[HSE06 + spin-orbit coupling] junction between In0.625Al0.375P and GaAs, strained to GaAs (001): conduction band discontinuity ΔEc (positive if higher in GaAs) = -0.282 eV, valence band discontinuity ΔEv (positive if higher in In0.625Al0.375P) = -0.599 eV, calculated band gap of In0.625Al0.375P = 2.185 eV, calculated band gap of GaAs = 1.304 eV